{"compound": "Al2Co3Y", "space_group": "P6/mmm", "method": "r2SCAN meta-GGA", "mean atoms-in-molecules (AIM) basin volume for Y [Å^3]": 15.1, "mean atoms-in-molecules (AIM) basin volume for Co [Å^3]": 19.4, "mean atoms-in-molecules (AIM) basin volume for Al [Å^3]": 7.7}
{"compound": "Sn3Hf5O", "space_group": "P6_3/mcm", "method": "r2SCAN meta-GGA", "real part ε1 of the complex permittivity for 633 nm light": 9.4, "imaginary relative permittivity (2nk) at 633 nm": 20}
{"compound": "SnHoRbTe3", "space_group": "P2_1/m", "method": "r2SCAN+rVV10", "remark": "4f levels left out", "convex hull distance ΔE_hull [meV per atom]": 22, "D_calc [g/cm^3]": 5.51, "formation energy per atom including spin-orbit coupling [eV atom⁻¹]": -1.154}
{"compound": "Ba(OH)2·H2O", "space_group": "Pmc2_1", "method": "r2SCAN+rVV10", "barium electric field gradient (Vzz) [×10²¹ V/m²]": -11.2, "η of the EFG at Ba": 0.63, "unsigned quadrupole coupling constant (QCC) of Ba [MHz]": 64.1, "highest Ba NQR frequency [MHz]": 34.1}
{"compound": "BiRh7", "space_group": "Fm-3m", "method": "r2SCAN meta-GGA", "number of electrons in occupied 4d states per Rh atom": 8.2, "rhodium 4d band centre (filled states only, Fermi level at zero) [eV]": -2.72, "number of electrons in occupied 6s states per Bi atom": 1.6, "bismuth 6s band centre (filled states only, Fermi level at zero) [eV]": -11.95, "number of electrons in occupied 6p states per Bi atom": 2.9, "bismuth 6p band centre (filled states only, Fermi level at zero) [eV]": -5.22}
{"compound": "SnGaAu2Ca", "space_group": "P4/nmm", "method": "r2SCAN meta-GGA", "real part ε1 of the complex permittivity for 633 nm light": -9.3, "imaginary relative permittivity (2nk) at 633 nm": 15}
{"compound": "SnPtSr", "space_group": "P2_1/c", "method": "HSE06 hybrid DFT", "calculated band gap Eg [eV]": 0.00}
{"compound": "ZnAgZr", "space_group": "P6_3/mmc", "method": "r2SCAN meta-GGA", "interband ε2 at 0.5 eV": 33, "interband ε2 at 0.75 eV": 32, "interband ε2 at 1 eV": 33, "interband ε2 at 1.25 eV": 40, "interband ε2 at 1.5 eV": 41, "interband ε2 at 2 eV": 29}
{"compound": "Co3HfB", "space_group": "Pm-3m", "method": "r2SCAN meta-GGA", "mean atoms-in-molecules (AIM) basin volume for Hf [Å^3]": 12.6, "mean atoms-in-molecules (AIM) basin volume for Co [Å^3]": 12.2, "mean atoms-in-molecules (AIM) basin volume for B [Å^3]": 7.3}
{"compound": "NiSrBaF6", "space_group": "P-31c", "method": "r2SCAN+U", "minimum Ni–F interatomic distance [Å]": 2.02, "minimum Sr–F interatomic distance [Å]": 2.40, "minimum Ba–F interatomic distance [Å]": 2.61}
{"compound": "MgCa3Te4", "space_group": "P4/mmm", "method": "r2SCAN+rVV10", "number of electrons in occupied 5s states per Te atom": 1.8, "occupied Te 5s band center relative to the valence band maximum [eV]": -10.23, "number of electrons in occupied 5p states per Te atom": 5.4, "occupied Te 5p band center relative to the valence band maximum [eV]": -1.78}
{"compound": "Ga2SeO6", "space_group": "P42/mnm", "method": "HSE06 hybrid DFT", "calculated minimum direct band gap [eV]": 2.35, "calculated band-gap energy (incl. SOC) [eV]": 2.35}
{"compound": "KGaPu2Cl8", "space_group": "P2/m", "method": "r2SCAN+rVV10", "effective electron mass along c* [m0]": 9.6, "electron effective mass along b [m0]": 12}
{"compound": "MgZn2Al2", "space_group": "I4/mmm", "method": "r2SCAN meta-GGA", "density of states at the Fermi level [per eV per atom]": 0.24}
{"compound": "Y2AuSn", "space_group": "P21/m", "method": "r2SCAN meta-GGA", "ΔEf [eV atom⁻¹]": -0.90}
{"compound": "YMg4Al2", "space_group": "Cmmm", "method": "r2SCAN meta-GGA", "ΔEf [eV atom⁻¹]": -0.14}
{"compound": "Sc2MgInN", "space_group": "P4/mmm", "method": "r2SCAN meta-GGA", "V/N [Å3/atom]": 17.2}
{"compound": "Ca2NiIn8", "space_group": "P4/mmm", "method": "r2SCAN meta-GGA", "reflectivity for light of wavelength 450 nm [%]": 72, "reflectivity for light of wavelength 550 nm [%]": 75, "reflectivity for light of wavelength 633 nm [%]": 75, "reflectivity for light of wavelength 650 nm [%]": 76}
{"compound": "K3Na2I3Br2", "space_group": "I4/mmm", "method": "r2SCAN+rVV10 shifted to the HSE06 gap", "zero-frequency electronic refractive index": 1.67, "optical dielectric constant": 2.78, "refractive index at 589 nm": 1.70, "double refraction at long wavelengths": 0.000, "birefringence at 589 nm": 0.001, "Abbe value": 27}
{"compound": "InNi2Lu2", "space_group": "Cmmm", "method": "r2SCAN meta-GGA", "plasma frequency ωp [eV]": 4.67, "RMS Fermi velocity [×10⁵ m/s]": 5.77, "product of resistivity and mean free path [×10⁻¹⁶ Ω m²]": 13.7, "minimum unscreened plasma frequency [eV]": 2.92, "maximum plasma energy ħω_p [eV]": 5.45, "best-axis ρλ [×10⁻¹⁶ Ω m²]": 9.99}
{"compound": "Pr6Si4S17", "space_group": "P-1", "method": "r2SCAN meta-GGA", "average Pr Bader charge [e]": 2.03, "average Si Bader charge [e]": 2.71, "average S Bader charge [e]": -1.35}
{"compound": "Zn3Mn2Si4O14", "space_group": "C2/c", "method": "r2SCAN+U", "depth of the other spin channel's band edge below the valence band maximum [eV]": 0.76, "opposite-spin CBM relative to the overall CBM [eV]": 0.96}
{"compound": "CaPd2Sb", "space_group": "R-3m", "method": "r2SCAN meta-GGA", "ħω_p (intraband, unscreened) [eV]": 5.16, "minimum unscreened plasma energy over polarizations [eV]": 2.69, "energy of the lowest-lying plasmon [eV]": 10.96, "quasi-static Q_LSPR (−ε1/ε2) at 633 nm": 0.66, "total solar absorptance of an opaque surface [%]": 45, "fraction of daylight transmitted by a 10-nm-thick film [%]": 50}
{"compound": "GdBiV2O8", "space_group": "I-4m2", "method": "r2SCAN meta-GGA", "gadolinium electric field gradient (Vzz) [×10²¹ V/m²]": 5.00, "η of the EFG at Gd": 0.00, "unsigned quadrupole coupling constant (QCC) of Gd [MHz]": 154, "highest Gd NQR frequency [MHz]": 76.8, "bismuth electric field gradient (Vzz) [×10²¹ V/m²]": 9.74, "η of the EFG at Bi": 0.00}